{"formula": "Na5InS4", "sg": "P21/m", "xc": "r²SCAN", "minimum In–S interatomic distance [Å]": 2.47, "minimum Na–S interatomic distance [Å]": 2.69}
{"formula": "tetragonal AgOPTh", "sg": "P4/nmm, no. 129", "xc": "r²SCAN", "average second-order on-site IFC of Th atoms [N/m]": 196, "average second-order on-site IFC of Ag atoms [N/m]": 76, "average second-order on-site IFC of P atoms [N/m]": 110, "average second-order on-site IFC of O atoms [N/m]": 137}
{"formula": "alpha-niobyl phosphate", "xc": "r²SCAN", "Nb RMS displacement per axis at 0 K [Å]": 0.032, "P RMS displacement per axis at 0 K [Å]": 0.038, "O RMS displacement per axis at 0 K [Å]": 0.059}
{"formula": "orthorhombic BaBi₂CaZn", "sg": "Cmc2₁, no. 36", "case": "temperature: 300 K", "xc": "r²SCAN+rVV10", "lattice thermal conductivity [W m⁻¹ K⁻¹]": 1.5, "monoisotopic lattice thermal conductivity [W m⁻¹ K⁻¹]": 1.5, "κ_lat (grain size 100 nm) [W m⁻¹ K⁻¹]": 1.2, "lattice thermal diffusivity [mm²/s]": 1.2, "isochoric heat capacity per unit volume [MJ/(m³ K)]": 1.24, "specific-heat-weighted anharmonic phonon linewidth in percent of frequency": 1.8}
{"formula": "Hf2FePtSb2", "sg": "I-42d", "xc": "r²SCAN", "first moment of the normalized hafnium partial phonon density of states [cm^-1]": 132, "first moment of the normalized iron partial phonon density of states [cm^-1]": 238, "first moment of the normalized platinum partial phonon density of states [cm^-1]": 125, "first moment of the normalized antimony partial phonon density of states [cm^-1]": 157}
{"formula": "monoclinic LaNiO₆Te", "sg": "C2, no. 5", "xc": "r²SCAN+U", "upper limit of the phonon spectrum [cm^-1]": 733, "highest zone-center longitudinal optical phonon frequency [cm^-1]": 730, "mean phonon frequency [cm^-1]": 371, "Debye temperature from the mean phonon frequency [K]": 712, "width of the widest forbidden frequency range between phonon bands [cm^-1]": 35, "phonon zero-point energy E_ZP [meV per atom]": 69.0}
{"formula": "tetragonal MnMoO₆Ta", "sg": "P4₂nm, no. 102", "case": "temperature: 600 K", "xc": "r²SCAN+U", "cutoff frequency for 50% of the phonon heat transport [cm^-1]": 67, "cutoff frequency for 90% of the phonon heat transport [cm^-1]": 242}
{"formula": "monoclinic P₃Sr", "sg": "C2/m, no. 12", "xc": "r²SCAN + spin-orbit coupling", "remark": "The undoped crystal's own electrons and holes change the coefficient by 10 μV/K or more up to 10¹⁸ per cm³ at 600 K and up to 10¹⁹ at 900 K, and the second set's often at heavier doping and lower temperature too. Those values, of which some even have their sign reversed, hang on the gap, and on giving electrons and holes the same relaxation time. r2SCAN usually makes a gap too narrow. HSE06 gives these bands a gap of 0.96 eV", "intrinsic σ/τ at 300 K [×10¹⁸ per Ω m s]": 4e-05, "intrinsic σ/τ at 600 K [×10¹⁸ per Ω m s]": 0.031, "intrinsic σ/τ at 900 K [×10¹⁸ per Ω m s]": 0.36}